Computed values

* N vacancy in the near-interface region of Si₃N₄ on polar-face Al₀.₂₅Ga₀.₇₅N, amorphous Si₃N₄ on Al₀.₂₅Ga₀.₇₅N(0001̄) (N face), interface no. 2, 3.7 Å from the interface into the Si₃N₄, site with 3 Si nearest neighbours: HSE06 (remark: one site in one model; a metastable level; the glass itself may hold the carrier; includes a wider rearrangement of the stack; the defect moves or rebonds away from this site; not converged with the cell's size; this method missed its lab check) transition level above valence band of Al0.25Ga0.75N (+3/+2) 3.11 eV, transition level below conduction band of Al0.25Ga0.75N (+3/+2) 0.61 eV, transition level above valence band of amorphous Si3N4 (+3/+2) 2.47 eV, transition level below conduction band of amorphous Si3N4 (+3/+2) 1.97 eV
* oxygen vacancy near the interface of (0001)-oriented Al₀.₂₅Ga₀.₇₅N with Al₂O₃, amorphous Al₂O₃ on Al₀.₂₅Ga₀.₇₅N(0001̄) (N face), interface no. 2, 2.9 Å from the interface into the Al₂O₃, site with 3 Al nearest neighbours: r²SCAN (remark: one site in one model; includes a wider rearrangement of the stack; a lower structure may be missing; the same calculation in HSE06 missed its lab check) transition level above valence band of Al0.25Ga0.75N (+2/0) 1.35 eV